Calculated properties

* orthorhombic Cd2BiPS6 (Cmc21, #36): r2SCAN meta-GGA electron effective mass m* 0.61 m_e
* tetragonal ZrSnSi2O8 (I-4, #82), +3% (001) biaxial strain, out-of-plane dimension fixed: r2SCAN meta-GGA electron effective mass m* 0.48 m_e
* orthorhombic Cs4Ag2PAs (Amm2, #38), biaxial ε∥ = +0.8%, (100) plane: r2SCAN meta-GGA (remark: doubtful) electron effective mass m* 0.40 m_e
* Sr2MgO2I2 (C2/m): r2SCAN-L electron effective mass m* 0.34 m_e